DFT results

compound	space group	case	method	remark	result	observed
ordered In$_{0.25}$Ga$_{0.75}$Sb	R3m	-	HSE	-	computed band gap 0.36 eV	In0.25Ga0.75Sb (alloy, F-43m): band gap 0.5 eV (polycrystal, 300 K, electrical and optical)
Au3 Hf1 Na1 Te4	P-43m	-	r2SCAN0	-	computed band gap 2.11 eV	-
Cl6 Ni1 Sr1	R-3m	-	GGA-PBEsol	-	lowest optical phonon at the zone centre (negative if imaginary) -51.05 cm⁻¹	-
CdZn6Se7	R3m	-	PET-OMAD-S (machine-learned potential)	-	lowest optical phonon at the zone centre (negative if imaginary) 25.81 cm⁻¹; mean lattice thermal conductivity at 300 K 7.426 W/(m K); lattice thermal conductivity across the c axis at 300 K 7.849 W/(m K); lattice thermal conductivity along the c axis at 300 K 6.579 W/(m K); mean lattice thermal conductivity at 300 K with a single isotope of each element 7.662 W/(m K)	-
Au2 Ba4 O1 S7 Sr1	Cm	+1.5% isotropic strain within the (100) plane	mBEEF	-	computed band gap 0.71 eV	-
ordered Si$_{0.5}$Ge$_{0.5}$	Fmmm	-1% isotropic strain within the (001) plane	GFN1-xTB (tight binding)	-	volume 23.9 Å³ per atom	-
In2STe2	Imm2	-	LDA	-	computed band gap 0.88 eV	-
C4 Si3 Ti1	P-4m2	-	mBEEF	-	formation energy -0.23 eV per atom	-
C1 O1 Zr2	P4/mmm	-	GGA-PBEsol	-	elastic Debye temperature 635.0 K	-
Au1 Cu1 K2 S2	C2/m	-	TASK	-	electron effective mass 0.42 electron masses	-
In1 O4 Ta1	C2/m	-	r2SCAN+D3(BJ)	-	computed smallest direct gap 4.672 eV	-
2H-AlN	-	-2.25% biaxial strain in (11-20), no Poisson relaxation	HSE	-	computed band gap 5.98 eV	unstrained AlN (P63mc): band gap 6.0 eV (direct)
In3 Ru1	P4$_{2}$/mnm	-1.2% isotropic strain within the (110) plane	GGA-PBEsol	doubtful: the gap is so narrow that the bands may be crossed or inverted	computed band gap 0.11 eV	-
Zn2InN	R-3m	-	GGA-PBEsol	-	volume 14.7 Å³ per atom	-
Ni1 O2 Zn1	Pmmm	-	SevenNet-0 (machine-learned potential)	-	elastic Debye temperature 471.1 K	-
CsO3Br	R3m	-	r²SCAN	-	volume 20.1 Å³ per atom	-